Relaxed structures from a DFT study of an adatom of Ni on free-standing monolayer arsenene (buckled honeycomb)

They can include metastable forms and reference structures, such as a clean host or a free molecule. Learned potentials proposed many of the starting structures, and made any amorphous part.

A slab (As72Ni, charge +2), relaxed in HSE06:
73
Lattice="21.3954 0 0 -10.6977 18.5289 0 0 0 17" pbc="T T F"
As 10.6 18.459 6.996
As -1.808 3.285 7.705
As -8.765 15.323 7.727
As 1.778 3.291 7.793
As -6.967 18.428 7.834
As 5.356 3.09 8.018
As 16.014 3.078 8.02
As 10.675 12.327 8.018
As 8.78 15.358 7.976
As 6.995 18.452 7.993
As 8.91 3.072 8.081
As 12.474 3.073 8.095
As -3.568 6.235 8.117
As 3.529 6.212 8.117
As 7.115 6.181 8.08
As 10.693 6.173 8.07
As 14.272 6.189 8.098
As -0.006 6.317 8.104
As 8.897 9.265 8.095
As 12.496 9.264 8.099
As -7.084 12.32 8.124
As -5.241 15.372 8.119
As -3.56 18.48 8.129
As -5.323 9.279 8.234
As 5.315 9.284 8.204
As 7.091 12.353 8.186
As 5.3 15.414 8.233
As 0 18.49 8.203
As 3.552 18.492 8.191
As -1.78 9.311 8.314
As 1.779 9.312 8.309
As -3.528 12.336 8.317
As 3.551 12.361 8.34
As -1.749 15.417 8.313
As 1.782 15.426 8.341
As 0.01 12.361 8.388
As 1.582 0.931 8.497
As 19.821 1.039 8.687
As 10.795 16.641 8.71
As -0.046 4.116 9.231
As 17.875 4.07 9.321
As 12.458 13.438 9.33
As -7.166 16.429 9.259
As 5.281 1.031 9.391
As 3.523 4.061 9.369
As 7.115 4.109 9.434
As 14.274 4.114 9.444
As 10.699 10.304 9.444
As 8.891 1.055 9.505
As 12.48 1.066 9.536
As 16.085 1.073 9.467
As 10.69 4.122 9.453
As 5.356 7.172 9.503
As 8.915 7.196 9.453
As 12.467 7.197 9.461
As 16.029 7.173 9.535
As 7.162 10.275 9.537
As 14.227 10.292 9.538
As 8.969 13.394 9.456
As 7.182 16.492 9.463
As -1.796 7.182 9.569
As 1.786 7.184 9.574
As -5.38 13.383 9.576
As 5.387 13.386 9.648
As -3.586 16.485 9.586
As -3.587 10.283 9.689
As 0.005 10.284 9.733
As 3.599 10.281 9.68
As -1.791 13.393 9.735
As 0.003 16.507 9.681
As 3.589 16.501 9.652
As 1.801 13.394 9.753
Ni 0.111 0.086 10.004

A slab (As72Ni, charge +2), relaxed in HSE06:
73
Lattice="21.3954 0 0 -10.6977 18.5289 0 0 0 17" pbc="T T F"
As 12.441 15.394 7.632
As 0.149 0.089 7.697
As 19.558 3.078 7.654
As 0.001 6.189 7.711
As -1.78 9.27 7.71
As -3.556 12.343 7.692
As 0.01 12.35 7.729
As 14.253 12.325 7.733
As -5.334 15.43 7.671
As -1.778 15.444 7.737
As 3.577 0.032 7.768
As 7.15 0.01 7.779
As 10.719 0.009 7.84
As 1.816 3.084 7.789
As 5.358 3.094 7.839
As 3.584 6.183 7.815
As 14.254 6.169 7.834
As 17.808 6.18 7.751
As 1.793 9.256 7.773
As 12.467 9.258 7.834
As 16.03 9.251 7.764
As 3.562 12.323 7.801
As 8.734 15.274 7.829
As 1.765 15.439 7.781
As 5.268 15.381 7.767
As 6.917 18.464 7.829
As 14.283 0.02 7.935
As 8.919 3.096 7.876
As 12.471 3.086 7.907
As 16.019 3.064 7.876
As 7.14 6.175 7.893
As 10.687 6.169 7.9
As 5.367 9.27 7.876
As 8.905 9.251 7.926
As 10.657 12.339 7.877
As 7.159 12.346 7.958
Ni 8.924 17.484 8.509
As -7.137 16.446 9.035
As -0.022 4.115 9.069
As 17.868 4.131 9.135
As -1.772 7.218 9.093
As 1.77 7.194 9.15
As -3.552 10.304 9.091
As -0.005 10.297 9.111
As -5.331 13.387 9.063
As -1.783 13.377 9.091
As 1.774 13.378 9.146
As 12.516 13.41 9.12
As -3.578 16.46 9.109
As 5.378 1.021 9.185
As 8.918 1.018 9.213
As 1.877 1.075 9.233
As 19.777 1.182 9.186
As 3.581 4.135 9.207
As 5.347 7.205 9.246
As 12.501 7.217 9.232
As 16.061 7.213 9.167
As 3.551 10.283 9.205
As 14.279 10.304 9.161
As 5.316 13.384 9.225
As 3.554 16.438 9.207
As -0.013 16.46 9.171
As 10.938 16.542 9.179
As 12.469 1.035 9.287
As 7.131 4.108 9.255
As 10.693 4.118 9.282
As 14.272 4.142 9.254
As 8.92 7.192 9.295
As 7.136 10.274 9.317
As 10.727 10.29 9.26
As 6.976 16.388 9.312
As 16.081 1.075 9.358
As 8.974 13.392 9.368

A slab (As72Ni, charge +1, net moment 1 μB), relaxed in HSE06:
73
Lattice="21.3954 0 0 -10.6977 18.5289 0 0 0 17" pbc="T T F"
As -1.773 3.084 7.667
As 0.014 6.177 7.725
As 17.816 6.176 7.72
As 1.8 9.243 7.738
As 16.034 9.24 7.734
As -1.783 9.268 7.664
As 3.567 12.317 7.724
As 14.268 12.307 7.715
As -3.565 12.353 7.66
As 0.002 12.354 7.663
As -8.856 15.376 7.659
As 5.329 15.385 7.664
As -5.321 15.457 7.71
As -1.776 15.463 7.732
As 1.77 15.457 7.715
As 0.205 0.011 7.809
As 17.614 0.063 7.806
As 8.963 15.297 7.805
As 3.553 0.046 7.898
As 7.126 0.026 7.859
As 10.689 0.028 7.861
As 14.257 0.052 7.896
As 1.825 3.085 7.884
As 5.36 3.094 7.948
As 15.992 3.093 7.888
As 3.593 6.174 7.857
As 14.23 6.179 7.859
As 8.915 9.244 7.943
As 5.373 9.259 7.857
As 12.453 9.261 7.858
As 7.171 12.337 7.888
As 10.653 12.34 7.895
As 8.912 3.103 7.96
As 12.466 3.096 7.954
As 7.142 6.168 7.958
As 10.684 6.168 7.959
Ni 8.913 17.495 8.504
As -3.554 10.303 9.042
As -0.012 10.303 9.044
As -5.336 13.376 9.047
As -1.783 13.368 9.042
As -0.042 4.134 9.111
As 17.872 4.131 9.104
As -1.785 7.227 9.057
As 1.756 7.212 9.144
As 16.073 7.21 9.142
As 3.537 10.298 9.144
As 14.295 10.293 9.142
As 1.77 13.378 9.054
As 5.304 13.385 9.116
As 12.533 13.379 9.112
As -7.126 16.419 9.102
As -3.56 16.444 9.14
As 0.003 16.446 9.142
As 3.577 16.425 9.101
As 19.566 1.173 9.194
As 10.914 16.407 9.194
As 6.919 16.462 9.191
As 5.358 1.014 9.285
As 8.906 1.008 9.27
As 12.452 1.014 9.289
As 1.801 1.084 9.335
As 15.988 1.094 9.339
As 7.128 4.117 9.339
As 10.695 4.118 9.341
As 3.562 4.154 9.277
As 14.258 4.164 9.285
As 5.33 7.229 9.264
As 8.912 7.204 9.337
As 12.491 7.232 9.267
As 7.116 10.294 9.275
As 10.709 10.295 9.28
As 8.902 13.386 9.332

A slab (As72Ni, charge +1, net moment 1 μB), relaxed in HSE06:
73
Lattice="21.3954 0 0 -10.6977 18.5289 0 0 0 17" pbc="T T F"
As -10.682 18.525 6.998
As -1.798 3.233 7.59
As 1.806 3.238 7.577
As -8.81 15.36 7.599
As 8.802 15.351 7.563
As -7.009 18.487 7.607
As 7.003 18.478 7.583
As 5.38 3.107 7.804
As 16.02 3.108 7.806
As 10.701 12.319 7.793
As 8.926 3.084 7.934
As 12.472 3.084 7.933
As -3.562 6.224 7.928
As 3.566 6.228 7.913
As 7.131 6.193 7.929
As 10.7 6.179 7.936
As 14.267 6.192 7.936
As -0.002 6.27 7.899
As 8.903 9.26 7.924
As 12.495 9.261 7.932
As -7.093 12.336 7.926
As 7.089 12.329 7.9
As -5.282 15.406 7.913
As 5.27 15.401 7.884
As -3.531 18.509 7.929
As 3.529 18.508 7.918
As -5.328 9.279 8.022
As 5.328 9.278 8.006
As -0.001 18.51 8.017
As -1.78 9.298 8.083
As 1.775 9.298 8.073
As -3.542 12.35 8.085
As 3.534 12.346 8.065
As -0.004 12.357 8.14
As -1.766 15.426 8.083
As 1.758 15.425 8.073
As 19.723 0.969 8.538
As 1.672 0.989 8.574
As 10.682 16.588 8.568
As 0.008 4.077 9.045
As 7.175 16.487 9.031
As 16.107 1.029 9.142
As 3.537 4.076 9.135
As 17.861 4.069 9.147
As 8.938 13.432 9.12
As 12.447 13.431 9.145
As -7.182 16.5 9.062
As 5.293 1.038 9.153
As 8.897 1.049 9.336
As 12.501 1.047 9.332
As 7.11 4.11 9.26
As 10.699 4.124 9.309
As 14.288 4.107 9.263
As 1.786 7.177 9.343
As 5.353 7.188 9.327
As 8.917 7.209 9.304
As 12.479 7.207 9.309
As 16.043 7.184 9.339
As 7.153 10.306 9.32
As 10.696 10.323 9.253
As 14.24 10.304 9.336
As 5.379 13.4 9.329
As 3.596 16.488 9.34
As -1.782 7.176 9.354
As 3.582 10.29 9.435
As -5.383 13.403 9.357
As -3.597 16.493 9.358
As 0 16.492 9.444
As -3.583 10.29 9.451
As 0.001 10.283 9.486
As -1.797 13.394 9.491
As 1.797 13.393 9.48
Ni -10.692 18.521 10.002

A slab (As72Ni), relaxed in HSE06:
73
Lattice="21.3954 0 0 -10.6977 18.5289 0 0 0 17" pbc="T T F"
As 10.699 18.512 7.391
As -1.783 3.121 7.517
As 1.784 3.122 7.516
As 5.352 3.083 7.543
As 16.044 3.084 7.54
As -8.883 15.416 7.538
As 8.883 15.415 7.535
As -7.097 18.504 7.531
As 7.098 18.504 7.529
As 8.918 3.078 7.57
As 12.477 3.079 7.569
As -3.572 6.199 7.565
As 0 6.185 7.594
As 3.572 6.199 7.566
As 7.131 6.176 7.566
As 10.698 6.17 7.563
As 14.264 6.176 7.564
As -5.343 9.264 7.592
As -1.776 9.269 7.625
As 1.776 9.269 7.625
As 5.343 9.263 7.591
As 8.911 9.259 7.567
As 12.484 9.26 7.568
As -7.112 12.329 7.577
As 3.556 12.35 7.627
As 7.111 12.329 7.573
As 10.698 12.347 7.555
As -3.556 12.35 7.629
As -5.341 15.429 7.607
As -1.78 15.425 7.627
As 1.779 15.425 7.625
As 5.341 15.429 7.603
As -3.54 18.515 7.575
As -0.001 18.518 7.596
As 3.539 18.515 7.571
As 0 12.348 7.65
As 5.36 1.021 8.909
As 8.917 1.029 8.949
As 12.478 1.029 8.947
As 16.034 1.021 8.905
As 1.859 1.074 8.864
As 19.537 1.072 8.863
As 0 4.095 8.914
As 3.565 4.125 8.898
As 7.126 4.111 8.921
As 10.698 4.115 8.932
As 14.27 4.111 8.918
As 17.83 4.125 8.897
As 5.354 7.2 8.942
As 8.917 7.199 8.93
As 12.478 7.199 8.929
As 16.041 7.2 8.942
As 7.134 10.282 8.945
As 10.697 10.293 8.925
As 14.261 10.282 8.947
As 8.901 13.369 8.913
As 12.493 13.369 8.916
As 10.696 16.365 8.886
As -7.147 16.476 8.932
As 7.147 16.475 8.929
As -1.792 7.194 8.962
As 1.792 7.194 8.963
As -3.573 10.284 8.981
As 0 10.285 9.007
As 3.573 10.284 8.98
As -5.359 13.371 8.973
As -1.785 13.379 9.009
As 1.786 13.379 9.008
As 5.359 13.371 8.97
As -3.566 16.475 8.97
As 0 16.473 8.981
As 3.567 16.475 8.967
Ni 10.699 18.521 9.609

A slab (As72Ni, net moment 2 μB), relaxed in HSE06:
73
Lattice="21.3954 0 0 -10.6977 18.5289 0 0 0 17" pbc="T T F"
As 21.392 -0.001 7.013
As -1.797 3.313 7.409
As -8.729 15.318 7.411
As 8.801 15.386 7.526
As 7.026 18.459 7.525
As 1.793 3.187 7.569
As -7.042 18.49 7.569
As 16.017 3.094 7.663
As -3.567 6.209 7.696
As 0.022 6.246 7.737
As -5.337 9.272 7.737
As -7.105 12.337 7.697
As 10.687 12.325 7.665
As -5.279 15.426 7.737
As 5.367 3.1 7.787
As 12.459 3.082 7.836
As 3.571 6.205 7.837
As 10.679 6.167 7.845
As 14.25 6.187 7.752
As 12.482 9.25 7.752
As -1.762 9.289 7.817
As 8.897 9.251 7.837
As 7.092 12.342 7.846
As -3.535 12.36 7.817
As -3.54 18.522 7.836
As 3.536 18.501 7.845
As 8.919 3.091 7.878
As 7.135 6.18 7.878
As 1.804 9.292 7.897
As 5.338 9.27 7.915
As 0.024 12.367 7.93
As -1.749 15.447 7.897
As 5.285 15.405 7.871
As -0.002 18.519 7.914
As 3.57 12.363 7.965
As 1.793 15.441 7.964
As 19.702 1.014 8.518
As 10.728 16.557 8.518
As 1.653 0.956 8.603
As -0.046 4.101 8.94
As -7.17 16.441 8.94
As 16.113 1.046 9.038
As 17.864 4.101 8.959
As 8.962 13.433 9.039
As 12.483 13.422 8.96
As 7.207 16.515 9.011
As 5.29 1.011 9.104
As 3.52 4.078 9.104
As 14.299 4.124 9.111
As -1.796 7.186 9.113
As 16.041 7.222 9.096
As 10.72 10.323 9.112
As 14.275 10.283 9.097
As -5.373 13.382 9.113
As 8.897 1.033 9.249
As 12.497 1.049 9.239
As 7.114 4.108 9.221
As 10.706 4.125 9.231
As 1.778 7.205 9.203
As 8.925 7.21 9.232
As 12.5 7.218 9.151
As -3.582 10.286 9.154
As 7.156 10.3 9.24
As -3.571 16.468 9.203
As 5.342 7.19 9.25
As -0.011 10.281 9.251
As 3.567 10.283 9.307
As -1.8 13.381 9.251
As 1.786 13.385 9.333
As 5.378 13.391 9.287
As -0.009 16.479 9.306
As 3.587 16.493 9.286
Ni 10.557 18.449 9.987

A slab (As72Ni, charge -1, net moment 1 μB), relaxed in HSE06:
73
Lattice="21.3954 0 0 -10.6977 18.5289 0 0 0 17" pbc="T T F"
As -0.003 0.364 7.046
As 1.834 3.103 7.25
As 19.563 3.102 7.25
As 0 6.185 7.216
As 3.607 6.219 7.274
As 17.789 6.219 7.273
As -1.793 9.306 7.298
As 1.793 9.307 7.298
As 5.352 3.089 7.366
As 8.924 3.09 7.431
As 12.471 3.09 7.43
As 16.043 3.089 7.365
As 7.153 6.196 7.413
As 14.242 6.196 7.412
As 5.39 9.302 7.411
As 16.006 9.301 7.411
As 0 12.397 7.391
As 10.697 0.01 7.455
As 10.698 6.196 7.475
As -3.605 12.402 7.475
As 3.604 12.402 7.474
As -1.806 15.461 7.472
As 1.806 15.461 7.471
As -7.104 18.425 7.524
As 7.102 18.425 7.523
As -3.567 18.526 7.482
As 3.567 18.526 7.481
As 8.939 9.306 7.583
As 12.456 9.306 7.583
As 7.166 12.368 7.655
As 14.23 12.368 7.656
As -5.437 15.449 7.675
As 5.436 15.448 7.673
As 10.698 12.421 7.88
As 9.073 15.481 8.178
As 12.322 15.481 8.179
As 0 4.112 8.562
As -1.774 7.209 8.6
As 1.775 7.21 8.6
As 1.805 1.114 8.664
As 19.588 1.113 8.664
As 3.564 4.196 8.66
As 17.832 4.195 8.658
As 5.323 7.218 8.719
As 16.073 7.217 8.719
As -3.549 10.28 8.735
As 0 10.293 8.678
As 3.549 10.281 8.735
As 8.92 1.045 8.815
As 12.475 1.045 8.814
As 5.346 1.074 8.8
As 16.048 1.074 8.799
As 7.111 4.122 8.752
As 10.697 4.117 8.804
As 14.284 4.122 8.751
As 8.901 7.187 8.847
As 12.495 7.186 8.846
As -1.769 13.383 8.802
As 1.769 13.383 8.801
As 0 16.48 8.815
As 7.088 10.261 8.907
As 14.308 10.26 8.908
As -3.551 16.492 8.887
As 3.551 16.492 8.886
As 10.698 10.245 9.043
As -5.323 13.352 8.971
As 5.323 13.352 8.97
As 8.818 13.286 9.246
As 12.578 13.285 9.247
As -7.076 16.563 9.159
As 7.076 16.563 9.157
Ni 10.697 18.158 9.211
As 10.698 15.974 9.954

A slab (As72Ni, charge -1, net moment 1 μB), relaxed in HSE06:
73
Lattice="21.3954 0 0 -10.6977 18.5289 0 0 0 17" pbc="T T F"
As -1.784 3.127 7.615
As -1.782 9.286 7.621
As -3.548 12.344 7.621
As -0.018 12.344 7.627
As -8.882 15.423 7.614
As 5.315 15.422 7.623
As 0.026 6.175 7.668
As 17.804 6.176 7.661
As 1.806 9.251 7.716
As 16.023 9.252 7.703
As 3.578 12.332 7.673
As 14.249 12.332 7.66
As -5.337 15.465 7.667
As -1.783 15.469 7.716
As 1.771 15.464 7.673
As 0.158 0.093 7.843
As 17.671 0.089 7.842
As 8.913 15.26 7.841
As 7.124 0.043 7.892
As 10.702 0.042 7.891
As 3.561 0.081 7.939
As 14.266 0.079 7.937
As 1.85 3.045 7.94
As 15.978 3.044 7.932
As 3.598 6.15 7.892
As 14.229 6.149 7.88
As 5.387 9.249 7.891
As 12.439 9.249 7.879
As 7.2 12.316 7.936
As 10.624 12.317 7.93
As 5.344 3.087 8.019
As 8.913 3.114 7.994
As 12.482 3.086 8.011
As 7.152 6.163 7.993
As 10.673 6.163 7.987
As 8.912 9.268 8.01
Ni 8.916 17.501 8.504
As -1.785 7.202 8.98
As -3.546 10.306 9
As -0.024 10.307 9.007
As -5.354 13.383 8.98
As -1.785 13.356 9.007
As 1.785 13.384 8.99
As -0.074 4.155 9.063
As 17.899 4.156 9.058
As 1.741 7.222 9.111
As 16.085 7.222 9.1
As 3.531 10.32 9.113
As 14.296 10.321 9.099
As 5.281 13.425 9.067
As 12.547 13.425 9.056
As -7.137 16.389 9.062
As -3.574 16.427 9.111
As 0.005 16.428 9.113
As 3.569 16.391 9.068
As 19.611 1.213 9.16
As 6.975 16.381 9.163
As 10.855 16.377 9.159
As 5.36 1.006 9.335
As 8.914 1.003 9.288
As 12.468 1.008 9.331
As 3.551 4.14 9.335
As 14.276 4.141 9.324
As 5.325 7.22 9.288
As 12.504 7.22 9.276
As 7.106 10.294 9.33
As 10.724 10.295 9.323
As 1.816 1.049 9.386
As 16.012 1.051 9.381
As 7.149 4.129 9.377
As 10.68 4.129 9.371
As 8.915 7.186 9.371
As 8.914 13.343 9.38

A slab (As72Ni, charge -2), relaxed in HSE06:
73
Lattice="21.3954 0 0 -10.6977 18.5289 0 0 0 17" pbc="T T F"
As -0.001 0.799 7.065
As 0 6.121 7.543
As -1.797 9.243 7.536
As 1.797 9.243 7.536
As 0 12.347 7.529
As 10.698 0.012 7.608
As 1.757 3.003 7.567
As 19.638 3.003 7.568
As 5.344 3.084 7.648
As 3.607 6.164 7.584
As 17.788 6.164 7.585
As -3.608 12.352 7.624
As 3.608 12.352 7.625
As -1.807 15.439 7.578
As 1.807 15.438 7.579
As 7.136 0.005 7.656
As 14.26 0.005 7.658
As 8.935 3.097 7.689
As 12.461 3.097 7.69
As 16.051 3.084 7.651
As 7.152 6.179 7.717
As 14.243 6.178 7.718
As 5.4 9.275 7.661
As 15.995 9.275 7.66
As 10.698 6.184 7.789
As 7.177 12.345 7.847
As 14.218 12.345 7.846
As -5.431 15.426 7.793
As 5.431 15.426 7.794
As -7.094 18.458 7.757
As 7.093 18.458 7.759
As 8.94 9.281 7.86
As 12.455 9.281 7.859
As 10.698 12.406 8.055
As 9.058 15.501 8.243
As 12.337 15.501 8.242
As 0 4.066 8.907
As -1.778 7.181 8.89
As 1.778 7.181 8.89
As -3.544 10.271 8.942
As 0 10.278 8.873
As 3.544 10.271 8.943
As -1.766 13.367 8.916
As 1.766 13.367 8.916
As 0 16.449 8.922
As 1.843 1.046 9.041
As 5.386 1.043 9.035
As 8.933 1.007 9.002
As 12.461 1.007 9.003
As 16.009 1.043 9.038
As 19.553 1.046 9.042
As 7.106 4.09 9.032
As 14.289 4.09 9.033
As 3.597 4.163 8.987
As 17.798 4.163 8.989
As 5.312 7.204 9.003
As 16.083 7.204 9.003
As -3.543 16.462 9.004
As 3.542 16.462 9.005
Ni 10.698 18.261 8.959
As 10.697 4.087 9.089
As 8.895 7.178 9.148
As 12.499 7.178 9.148
As 7.084 10.271 9.148
As 14.311 10.271 9.148
As -5.309 13.344 9.108
As 5.309 13.344 9.109
As 10.698 10.268 9.288
As -7.067 16.521 9.283
As 7.067 16.52 9.285
As 8.836 13.336 9.392
As 12.56 13.335 9.391
As 10.698 16.175 9.935

A slab (As72Ni, charge -2), relaxed in HSE06:
73
Lattice="21.3954 0 0 -10.6977 18.5289 0 0 0 17" pbc="T T F"
As -1.783 3.511 6.819
As 17.999 0.08 7.127
As 21.224 0.079 7.127
As -3.671 6.384 7.249
As 1.81 3.028 7.274
As 16.02 3.028 7.273
As 0.105 6.384 7.251
As 5.356 3.079 7.633
As 12.473 3.079 7.631
As 3.603 6.201 7.619
As 14.226 6.201 7.617
As -1.783 9.414 7.564
As -7.18 18.422 7.678
As 3.613 18.421 7.677
As 8.914 3.07 7.767
As 1.885 9.41 7.765
As 15.945 9.41 7.762
As -3.592 18.502 7.78
As 0.027 18.502 7.78
As 7.156 6.193 7.929
As 10.673 6.193 7.927
As -3.613 12.435 7.879
As 0.048 12.434 7.88
As -1.783 15.463 7.881
As -5.448 15.426 7.974
As 1.882 15.425 7.975
As 5.39 9.25 8.118
As 12.439 9.25 8.115
As 19.612 1.491 8.238
As 3.698 12.411 8.167
As 14.131 12.412 8.165
As 5.6 15.477 8.326
As 12.23 15.478 8.326
As -0.053 4.224 8.4
As 17.882 4.224 8.399
As 8.914 9.276 8.363
Ni 8.914 17.501 8.5
As -1.783 7.198 8.635
As 7.185 12.249 8.601
As 10.645 12.25 8.6
As 1.531 0.996 8.674
As 16.296 0.996 8.673
As 3.433 4.062 8.834
As 14.396 4.063 8.832
As 8.915 14.982 8.762
As 1.742 7.223 8.883
As 16.087 7.224 8.881
As 5.25 1.048 9.024
As 12.58 1.048 9.024
As 8.915 1.011 9.118
As 7.084 4.039 9.119
As 10.745 4.039 9.118
As -3.542 10.28 9.069
As -0.024 10.28 9.071
As 5.247 7.063 9.236
As 12.582 7.064 9.233
As -1.783 13.404 9.231
As -3.592 16.501 9.218
As 0.026 16.501 9.218
As -7.179 16.581 9.321
As 3.614 16.581 9.321
As 8.915 7.06 9.434
As 3.528 10.273 9.382
As 14.301 10.273 9.379
As -5.342 13.394 9.366
As 1.775 13.394 9.367
As 7.027 10.089 9.75
As 10.803 10.089 9.748
As 5.322 13.446 9.726
As 12.508 13.445 9.725
As 7.303 16.393 9.873
As 10.527 16.395 9.872
As 8.915 12.962 10.181

A slab (As72Ni, charge +2), relaxed in rev-vdW-DF2:
73
Lattice="21.5585 0 0 -10.7793 18.6702 0 0 0 17" pbc="T T F"
As 12.536 15.522 7.636
As 0.164 0.106 7.738
As 19.718 3.102 7.676
As 0.002 6.228 7.735
As 17.944 6.225 7.745
As -1.794 9.337 7.703
As 16.149 9.32 7.745
As -3.586 12.438 7.679
As 0.004 12.441 7.715
As 14.36 12.421 7.714
As 5.305 15.5 7.727
As -5.379 15.555 7.681
As -1.802 15.565 7.737
As 3.603 0.041 7.816
As 7.198 0.015 7.807
As 10.792 0.01 7.84
As 1.835 3.109 7.845
As 3.61 6.226 7.848
As 14.36 6.214 7.815
As 1.803 9.318 7.777
As 12.558 9.328 7.808
As 3.582 12.409 7.781
As 8.811 15.393 7.784
As 1.766 15.558 7.759
As 7.003 18.631 7.801
As 14.387 0.024 7.907
As 5.395 3.119 7.886
As 8.98 3.119 7.895
As 12.559 3.109 7.898
As 16.141 3.089 7.862
As 7.188 6.218 7.912
As 10.761 6.213 7.894
As 5.403 9.335 7.875
As 8.967 9.318 7.912
As 7.213 12.436 7.93
As 10.737 12.435 7.85
Ni 9.009 17.596 8.51
As -0.03 4.15 9.136
As -1.79 7.278 9.127
As -3.581 10.384 9.107
As -0.008 10.379 9.136
As -5.372 13.485 9.085
As -1.798 13.477 9.112
As 12.61 13.508 9.134
As -7.193 16.563 9.085
As 19.88 1.173 9.231
As 17.998 4.166 9.164
As 1.781 7.257 9.203
As 12.599 7.277 9.243
As 16.18 7.271 9.183
As 3.576 10.368 9.231
As 14.386 10.383 9.168
As 1.787 13.482 9.156
As 5.354 13.491 9.218
As -3.603 16.581 9.154
As -0.012 16.582 9.195
As 3.579 16.561 9.202
As 11.01 16.648 9.227
As 5.426 1.027 9.259
As 8.994 1.026 9.262
As 12.572 1.042 9.304
As 1.888 1.082 9.314
As 7.193 4.146 9.318
As 3.611 4.177 9.287
As 10.781 4.154 9.315
As 14.382 4.177 9.27
As 5.392 7.271 9.297
As 8.993 7.254 9.327
As 7.193 10.361 9.332
As 10.811 10.374 9.266
As 7.018 16.512 9.295
As 16.202 1.076 9.359
As 9.04 13.501 9.364

A slab (As72Ni, charge +1, net moment 1 μB), relaxed in rev-vdW-DF2:
73
Lattice="21.5585 0 0 -10.7793 18.6702 0 0 0 17" pbc="T T F"
As -1.797 9.337 7.635
As -3.593 12.448 7.634
As 0.003 12.45 7.646
As 12.564 15.531 7.649
As 19.733 3.113 7.65
As 0.014 6.224 7.693
As 17.938 6.227 7.702
As 1.812 9.316 7.719
As 16.143 9.32 7.712
As 3.592 12.411 7.716
As 14.361 12.422 7.7
As 5.325 15.52 7.668
As -5.384 15.573 7.691
As -1.806 15.584 7.717
As 1.766 15.577 7.716
As 7.196 0.029 7.844
As 17.787 0.011 7.794
As 0.172 0.096 7.784
As 3.622 6.221 7.846
As 14.346 6.212 7.839
As 12.55 9.321 7.838
As 8.906 15.404 7.793
As 3.601 0.049 7.87
As 10.786 0.027 7.857
As 14.384 0.045 7.902
As 1.842 3.099 7.87
As 5.4 3.119 7.937
As 12.557 3.117 7.943
As 16.128 3.091 7.877
As 5.415 9.33 7.858
As 8.977 9.317 7.942
As 7.23 12.436 7.901
As 10.737 12.425 7.876
As 8.98 3.127 7.955
As 7.197 6.216 7.955
As 10.762 6.214 7.951
Ni 8.982 17.635 8.508
As -3.579 10.383 9.044
As -0.046 4.163 9.11
As 18.005 4.175 9.125
As -1.794 7.282 9.059
As -0.014 10.382 9.053
As -5.373 13.479 9.057
As -1.797 13.47 9.052
As 1.784 13.479 9.077
As 5.344 13.498 9.145
As 12.617 13.505 9.124
As -7.199 16.552 9.108
As 3.584 16.551 9.145
As 19.837 1.196 9.22
As 1.768 7.268 9.154
As 16.192 7.278 9.152
As 3.563 10.377 9.169
As 14.398 10.385 9.151
As 7.013 16.503 9.231
As -3.602 16.57 9.152
As -0.012 16.57 9.168
As 10.957 16.585 9.219
As 5.42 1.02 9.299
As 8.991 1.015 9.293
As 12.569 1.028 9.316
As 1.86 1.078 9.348
As 3.593 4.187 9.299
As 14.382 4.179 9.295
As 5.374 7.282 9.294
As 12.602 7.279 9.278
As 7.174 10.374 9.316
As 10.807 10.37 9.294
As 16.179 1.07 9.36
As 7.184 4.149 9.365
As 10.78 4.152 9.366
As 8.984 7.261 9.366
As 9.012 13.483 9.358

A slab (As72Ni), relaxed in rev-vdW-DF2:
73
Lattice="21.5585 0 0 -10.7793 18.6702 0 0 0 17" pbc="T T F"
As -1.8 3.14 7.635
As -1.799 9.33 7.599
As -3.599 12.449 7.6
As 0.002 12.449 7.594
As -8.959 15.544 7.636
As 5.365 15.544 7.626
As 0.03 6.227 7.68
As 17.932 6.227 7.686
As 1.825 9.318 7.69
As 16.137 9.318 7.699
As 3.605 12.417 7.675
As 14.358 12.418 7.687
As -5.372 15.583 7.681
As -1.797 15.593 7.691
As 1.777 15.585 7.676
As 0.151 0.088 7.802
As 17.812 0.091 7.806
As 8.987 15.381 7.806
As 7.189 0.038 7.862
As 10.777 0.039 7.862
As 3.592 0.056 7.896
As 14.375 0.059 7.899
As 1.843 3.083 7.895
As 16.119 3.083 7.905
As 3.626 6.207 7.861
As 14.337 6.207 7.871
As 5.421 9.314 7.862
As 12.543 9.314 7.871
As 7.236 12.42 7.898
As 10.728 12.419 7.905
As 5.405 3.122 7.974
As 8.983 3.132 7.998
As 12.56 3.122 7.981
As 7.203 6.214 7.997
As 10.763 6.214 8.003
As 8.983 9.317 7.98
Ni 8.979 17.631 8.497
As -1.796 7.28 9.026
As -3.576 10.383 9.006
As -0.017 10.383 9.001
As -5.373 13.476 9.026
As -1.796 13.465 9.001
As 1.78 13.475 9.018
As -0.051 4.176 9.1
As 18.015 4.176 9.106
As 1.764 7.282 9.135
As 16.2 7.283 9.144
As 3.558 10.39 9.133
As 14.406 10.39 9.144
As 5.339 13.515 9.094
As 12.623 13.516 9.106
As -7.187 16.54 9.101
As 3.595 16.537 9.095
As -3.591 16.558 9.136
As -0.002 16.557 9.134
As 19.766 1.213 9.193
As 7.03 16.506 9.188
As 10.932 16.51 9.194
As 5.407 1.012 9.316
As 8.982 1.003 9.307
As 12.557 1.011 9.32
As 3.579 4.178 9.316
As 14.384 4.178 9.326
As 5.358 7.278 9.306
As 12.604 7.278 9.315
As 7.153 10.37 9.32
As 10.809 10.37 9.326
As 16.145 1.05 9.369
As 1.82 1.051 9.361
As 7.18 4.147 9.401
As 10.782 4.146 9.406
As 8.981 7.265 9.405
As 8.979 13.458 9.369
